Simulation summary

Formula; Space group; Method; Calculated bandgap energy [eV]; experiment
monoclinic BiCsGeS4; #14; HSE06+D3; 2.5; BiCsGeS4 (monoclinic): band gap = 2.28 eV